DFT results

With DFT-r2SCAN, we obtain for NbMoGe in Pnma a wavelength (dip in reflectance) of 420 nm and a reflectance (dip in reflectance) of 49 %.

With DFT-r2SCAN, we obtain for Y2Ni4CuSb3 in P-4m2 a reflectance (450 nm) of 39 %, a reflectance (550 nm) of 40 %, a reflectance (633 nm) of 45 % and a reflectance (650 nm) of 46 %.